First-principles data

With r2SCAN+rVV10, we obtain for monoclinic HfO2 (P21/c) (on a (111) polar-phase template at -1% epitaxial strain, each phase in its own minimum-energy orientation) (remark: the monoclinic phase is strongly distorted) a mean Bader charge on Hf atoms of 2.73 e and a mean Bader charge on O atoms of -1.36 e.

With r2SCAN+rVV10, we obtain for monoclinic (P21/c) Hf0.5Zr0.5O2 with S on 3.12% of the anion sites (stress-free, one quasi-random Hf16Zr16O62S2 cell) a mean Bader charge on Hf atoms of 2.72 e, a mean Bader charge on Zr atoms of 2.66 e, a mean Bader charge on O atoms of -1.35 e and a mean Bader charge on S atoms of -1.14 e.